| compound | space group | case | functional | remark | result |
|---|---|---|---|---|---|
| pristine Ge(100) in the p(2×2) asymmetric-dimer structure | - | band of the C-H stretch of CH3 bonded to N (the 2nd highest in wavenumber of 3 such; 2 modes per cell) at the reacting site after the step Hf(NMe2)4 → Hf(NMe2)3* + NMe2*, lateral cell size 1.3 nm² | rev-vdW-DF2 | the product may have lower forms | avg. bond length (stretching bonds) 1.114 Å |
| amorphous InGaZnO4 of low density (4.75 g/cm³) | - | O atom (neighbours Ga at 1.84 Å (which has 4 O), Zn at 1.91 Å (4 O), In at 2.00 Å (5 O)), defect-free, quenched sample 7, 1 eV broadening, energy scale calibrated to ZnO's measured peak | r2SCAN with half a core hole | not checked against measurements; a learned potential made the glass | O K-edge σ_abs at peak 1 of 3 0.85 Mb; peak absorption cross section at the oxygen K edge (2nd peak out of 3) 0.96 Mb; absolute height of the 3rd of 3 oxygen K-edge absorption peaks 0.93 Mb |
| N on O's site in amorphous In-Ga-Zn oxide (In:Ga:Zn = 5:1:6) | - | at an O site originally bonded to Ga at 1.82 Å, Zn at 1.85 Å, In at 2.06 Å | HSE06 | a learned potential made the glass; not checked against measurements, and a related check on crystals missed; a single hole may be bound too weakly; one site in one model | effective correlation energy U -0.25 eV |
| 3C-SiC | F-43m | Zn on Si's site, 3C polytype, charge -1, spin 1/2, about C3v symmetry, nucleus: C with 4 Si at 1.87 to 1.90 Å, 6.35 Å from the atom with the most spin, mean of 3 alike | DD-PBE0 on HSE06 geometries | - | ¹³C isotropic hyperfine parameter a_iso 3.67 MHz; ¹³C anisotropic hyperfine parameter b (A∥ = a + 2b) 1.36 MHz; site spin magnetisation (Voronoi-cell integration) 0.012 electrons |
| gaseous Zn(nPr) | - | name: propylzinc | G0W0@ωB97X-D3(BJ)//ωB97X-D3(BJ) | not checked against measurements | binding energy of the occupied level numbered 1 from the HOMO, degenerate sets counted once 7.0 eV; binding energy of the occupied level numbered 2 from the HOMO, degenerate sets counted once 9.5 eV; binding energy of the occupied level numbered 3 from the HOMO, degenerate sets counted once 10.5 eV; binding energy of the occupied level numbered 4 from the HOMO, degenerate sets counted once 12.1 eV; binding energy of the occupied level numbered 5 from the HOMO, degenerate sets counted once 12.2 eV; binding energy of the occupied level numbered 6 from the HOMO, degenerate sets counted once 12.9 eV |
| oxidative attack by H2SO5 on the Si–H bond of SiF3-H in water | - | 3 extra waters included explicitly, relative to the preassociated etchant at 1 M, multistep oxidation path | ωB97M-V/SMD//B3LYP-D4 | this method missed its lab check | electronic part (gas phase) of the Gibbs activation barrier at 25 °C 81.0 kJ mol⁻¹; continuum solvation contribution to ΔG‡ at 25 °C -26.6 kJ mol⁻¹; ΔZPVE term in ΔG‡ (25 °C) -1.4 kJ mol⁻¹; thermal enthalpy part of the Gibbs energy barrier at 25 °C -0.2 kJ mol⁻¹; −TΔS‡ at 25 °C 50.7 kJ mol⁻¹ |
| bare monoclinic ZrO2(-111) | - | recoil ejection of O from the surface, kick 50° from the outward normal at a random open azimuth to the O atom, which has 2 O-Zr bonds to the surface and is outermost, 1.33 nm² cell at 0 K, one trajectory after a recoil of 16.78 eV | r2SCAN molecular dynamics | - | outward normal displacement of O at t = 5.82 fs 0.52 Å; outward normal displacement of O at t = 12.09 fs 1.04 Å; outward normal displacement of O at t = 18.98 fs 1.51 Å; outward normal displacement of O at t = 28.28 fs 2.01 Å; outward normal displacement of O at t = 40.44 fs 2.52 Å; outward normal displacement of O at t = 54.45 fs 3.02 Å |
| Mg3CdTe4 | P-43m | Mn(Mg) center, ordered alloy, chemical potentials referenced to the elemental phases | rev-vdW-DF2 with HSE06 band edges | not checked against measurements | E_form (EF at midgap) 1.57 eV; q minimizing the formation energy E_f(q) at EF = Eg/2 above the VBM 0.00 e |
| bixbyite indium(III) oxide | - | Tc(In) center, charge +2, spin 1, on the In site with 6 O at a mean 2.19 Å, about C2 symmetry, nucleus: O with 1 Tc at 1.92 Å and 3 In at 2.31 to 2.36 Å, 1.92 Å from the atom with the most spin, mean of 2 alike | DD-PBE0 on HSE06 geometries | - | a_iso(¹⁷O) -3.94 MHz; electron–nuclear dipolar coupling constant T for ¹⁷O (A∥ = A_iso + 2T) 4.06 MHz; CQ(¹⁷O) 3.20 MHz; site spin magnetisation (Voronoi-cell integration) 0.090 electrons |
| dangling orbital on arsenic back-bonded to two Ga atoms close to where Al2O3 meets the As-terminated (001) face of GaAs | - | 0.7 Å into the GaAs from interface 1, the upper As-terminated (001) face of GaAs against Al2O3, total charge 0, reaction: among the atoms of As• + HCl, a step that breaks Cl-H and forms As-H and Al-Cl | RPBE | one path at one site in one model; a more direct path may be much lower; not checked against measurements | Ea (forward) 0.20 eV |
| gaseous CoCp(vtms) | - | name: (cyclopentadienyl)(vinyltrimethylsilane)cobalt | ωB97M-V//ωB97X-D3(BJ) | - | Co 3d character of the vertically ionized orbital 72 %; C 2p character of the vertically ionized orbital 24 %; rms radius of the hole orbital for vertical ionization 1.4 Å |
| cubic scandia | - | Ru(i) center | DD-RSH-CAM | this charge state isn't settled | minimum Ru–O interatomic distance in charge state +5 1.91 Å; minimum Ru–O interatomic distance in charge state +4 1.93 Å; minimum Ru–O interatomic distance in charge state +3 2.03 Å; minimum Ru–O interatomic distance in charge state +2 2.09 Å; minimum Ru–O interatomic distance in charge state +1 2.12 Å; minimum Ru–O interatomic distance in charge state 0 2.12 Å |
| bare GaAs(110) | - | reaction MeOH → OMe* + H* (dissociative adsorption), 1.35 nm² cell | transition-state theory on rev-vdW-DF2//r2SCAN+rVV10 | r2SCAN+rVV10 missed its lab check on barriers | common logarithm of the barrier-crossing frequency per free site, in s⁻¹, from the gas at 1 Torr and 100 °C -4.6; common logarithm of the barrier-crossing frequency per free site, in s⁻¹, from the gas at 1 Torr and 200 °C -3.3; common logarithm of the barrier-crossing frequency per free site, in s⁻¹, from the gas at 1 Torr and 300 °C -2.4; common logarithm of the barrier-crossing frequency per free site, in s⁻¹, from the gas at 1 Torr and 400 °C -1.8; log10 k (s⁻¹) for barrier crossing from the adsorbed state, 100 °C -3.7; log10 k (s⁻¹) for barrier crossing from the adsorbed state, 200 °C -0.2 |
| SiN:H (Si-rich, amorphous, H content 13 at.%, model Si52N56H16) | - | reaction Si-N + HCl → Si-Cl + H-N of one molecule with one Si-N bond, at one 1.75 Å bond picked as typical, with the attacked Si bonded to 1 H and 3 N, and the leaving N to 3 Si at angles of 108° and 133° to the bond, before the molecule comes | r2SCAN+rVV10 | the glass is a bond-switching model | QTAIM charge of the attacked Si center 2.99 e; leaving N Bader charge -2.30 e |
| zinc(II) oxide | - | Pb(Zn) center, charge state 0, defect concentration 1×10²⁰ cm⁻³, orientational average | PBEsol (partly with r2SCAN force constants) + T-matrix and Boltzmann transport | the same calculation in r2SCAN missed its lab check | κ_lat at 300 K with boundary scattering (L = 20 nm) 8.57 W/mK; κ_lat at 300 K with boundary scattering (L = 100 nm) 14.4 W/mK; κ_lat at 300 K with boundary scattering (L = 1000 nm) 19.5 W/mK |
| CH3CH2OH* dissociation to CH3CH2O* + H* on C2H5/Ru(0001) with 4.9 C2H5 species/nm² | - | simulation cell of 1.02 nm² in the surface plane | optB88-vdW//rev-vdW-DF2 | not checked against measurements; the layer has a lower arrangement that the search missed; the search may have missed a lower arrangement of the layer | reaction energy with each species adsorbed separately -0.54 eV |
| dissociation of adsorbed cyclo[C(CH3)CH2CH2CH2CH2] into cyclo[C(CH3)CH2CH2CH2CH]* and H* on Rh(100) | - | - | RPBE//rev-vdW-DF2 | - | intrinsic activation energy of the surface step, from the adsorbed reactant 0.08 eV |
| amorphous In-Zn-O with In:Zn = 1:3 | - | O atom (bonded to 1 In and 2 Zn; to 1 In and 3 Zn without the defect; 2.88 Å from the defect) at an O vacancy (charge +2; the missing O was bonded to 1 In and 3 Zn; nearest metals Zn at 2.2 Å, Zn at 2.2 Å, In at 2.6 Å, Zn at 2.6 Å and Zn at 3.5 Å) | r2SCAN | not checked against measurements; a learned potential made the glass; without the cell's charged background, about 0.2 eV higher per unit of positive charge; with the core hole its sign may differ | O 1s XPS binding energy shift (initial-state approximation) referenced to the mean of all O sites in the defect-free film -0.10 eV; initial-state oxygen 1s core-electron binding energy minus that of the same atom without the defect -0.07 eV |
| amorphous In-Zn oxide (In:Zn = 1:1) | - | Zn atom (bonded to 4 O at 1.95 to 2.07 Å) (the lower in coupling of 2 such), defect-free, quenched sample 5 | r2SCAN | such values missed their lab check; a learned potential made the glass | C_Q(⁶⁷Zn) -22.8 MHz; η (EFG) 0.32 |
| alpha-quartz SiO2 | P3221 | Cd on Si's site, charge +1, spin 3/2, about C1 symmetry, nucleus: Si with 4 O at 1.59 to 1.67 Å, 4.01 Å from the atom with the most spin | r2SCAN on HSE06 geometries | a lower, rearranged state exists; the isotropic part lacks core polarization | ²⁹Si isotropic hyperfine coupling constant 12.8 MHz; anisotropic HF interaction constant b for ²⁹Si (defined by A∥ = a + 2b) -0.33 MHz |
| amorphous Ga-Zn-O with Ga:Zn = 1:1 | - | Ga atom (bonded to 4 O; 3.66 Å from the defect) at interstitial H (charge -1; as a hydroxyl; nearest metals Ga at 2.5 Å, Zn at 2.6 Å, Zn at 2.7 Å, Ga at 2.7 Å and Ga at 3.6 Å) | r2SCAN | not checked against measurements; a learned potential made the glass; metals trap two of the electrons; includes a lasting rearrangement of the glass; without the cell's charged background, about 0.2 eV higher per unit of positive charge; with the core hole its sign may differ | Ga 1s XPS binding energy shift (initial-state approximation) referenced to the mean of all Ga sites in the defect-free film 0.38 eV; initial-state gallium 1s core-electron binding energy minus that of the same atom without the defect -0.05 eV |
| 180°-rotated stack of CdI2-type monolayer ZnBr2 on monolayer ZrS2 with AbC BaC registry | - | atomic planes listed from the bottom, A/B/C for anions, layers strained to share one in-plane unit cell | r2SCAN+rVV10 | not checked against measurements | zone-center VBM energy with the top-side vacuum level set to zero -6.776 eV; layer-projected weight of the valence band maximum (VBM) on layer 1 from the bottom 100 %; layer-projected weight of the valence band maximum (VBM) on layer 2 from the bottom 0.00 %; vacuum-aligned CBM at M (top-side vacuum reference) -5.198 eV; projected weight of the lowest-energy conduction band state on layer 1 from the bottom 99 %; projected weight of the lowest-energy conduction band state on layer 2 from the bottom 1 % |
| pristine (111) facet of Ir | - | ordered monolayer of the amine C4H11N (R-NH2 → RNH2*, R = butyl), 1-molecule cell, 5.24 molecules/nm² | rev-vdW-DF2 | this kind of calculation missed its lab check; such tilts were far too large | cant angle of the chains from the surface normal 11 ° |
| a shorted capacitor of polar (Pca21) HfO2 (001) between Mo(110) electrodes | - | 8 cation planes thick, bcc Mo strained to fit the film, abrupt single-domain model, polarization counted from cubic fluorite, with 1/2 O added and 1/2 H added for each outermost cation at its top interface, polarized away from the top interface | PBEsol on r2SCAN+rVV10 geometries | not checked against measurements; includes any change in the interface's reconstruction | ΔEOH relative to the stoichiometric interface, O2 and H2 references at 0 K, uncorrected -4.44 eV per OH added |
| a-La2Hf2O7 | - | reaction La-O + NH3 → La-NH2 + H-O of one molecule with one La-O bond, one representative site: d(La–O) = 2.55 Å, attacked La neighbors 8 O, leaving O neighbors 1 Hf + 3 La, ∠La–O–X = 90°, 102°, 103° from this bond | r2SCAN+rVV10 | this method missed its lab check on reaction energies; a learned potential made the glass; other bonds change too; the search is unsure in glasses with a metal; the energy may include a settling of the glass | reaction energy relative to the gas-phase molecule and the pristine glass (negative = exothermic) 1.27 eV |
| tetragonal germania | - | As(Ge) center, charge 0, spin 1/2, about D2h symmetry, nucleus: O with 3 Ge at 1.87 to 1.91 Å, 4.42 Å from the atom with the most spin, mean of 8 alike | r2SCAN on HSE06 geometries | this charge is never the stable one | CQ(¹⁷O) 7.85 MHz; site spin magnetisation (Voronoi-cell integration) 0.006 electrons |
| the gas-phase dissociative ionization e⁻ + Y(OH)(OiPr)2 → Y(OiPr)2 + OH⁺ + 2 e⁻ | - | - | r2SCAN-D4//ωB97X-D3(BJ) | not checked against measurements | reaction threshold energy from thermochemistry at 0 K 18.08 eV |
| non-crystalline In–Ga–Zn oxide with [In]:[Ga]:[Zn] = 2:1:3 | - | In atom (neighbours O at 2.15, 2.16, 2.19 and 2.44 Å; nearest metal Zn at 3.03 Å; 1.8 Å from the defect) with the most spin in its sphere at an O vacancy with one H 3.0 Å away (charge 0; as H on metal; the missing O was bonded to 2 In and 2 Zn; the metals nearest to the vacant site are In at 1.8 Å, Zn at 2.1 Å, Zn at 2.1 Å, Zn at 2.5 Å and Zn at 3.4 Å) | r2SCAN | a learned potential made the glass; the structure isn't a minimum in HSE06; this form is never the stable one in HSE06 | local s spin magnetization inside the PAW sphere 0.099 electrons; p contribution to the atom's net spin in its projector augmented-wave (PAW) sphere 0.066 electrons; spin-up minus spin-down d occupation in the atom's PAW sphere 0.006 electrons |
| reaction in water from reactants H3PO4 and Si(OH)(GeH3)3 to products H2O and Si(GeH3)3(OP(O)(OH)2) | - | non-ionized species at 1 mol·L⁻¹ in pure water, solvent not modeled explicitly | DLPNO-CCSD(T)/CBS//B3LYP-D4 plus ωB97M-V/SMD solvation | checked against only a few measurements | G(products) − G(reactants) at 25 °C 0.3 kJ mol⁻¹ |
| diamond cubic Si | Fd-3m | Pt on Si's site next to Se on Si's site, net spin 0 μB at charge +2 and 1 μB at charge +1 | DD-r2SCAN | from an extrapolated curve; such barriers missed their lab check, and real ones can be far lower | classical activation energy for electron capture at charge +2, from the CC diagram 1.21 eV |
| Ir atom dissolved interstitially in amorphous WO3 | - | total charge +3, sample mean over the set of cells | PBEsol on r2SCAN geometries | not checked against measurements; a learned potential made the glass; an electronic state is unsure; a saddle is unconfirmed; the glass settles at the lowest site, which raises the barrier; may be too low, as a lower state was found; a lower path may be missing | ΔE‡ for 10 Å migration from the lowest-energy site 3.40 eV |
| amorphous In-Zn oxide (In:Zn = 1:2) | - | O atom (bonded to 2 In and 2 Zn at 1.98 to 2.23 Å), defect-free, quenched sample 4 | HSE06 on r2SCAN geometries | such values missed their lab check; a learned potential made the glass; the sign means little, as η is near 1 | ¹⁷O QCC (C_Q) 2.54 MHz |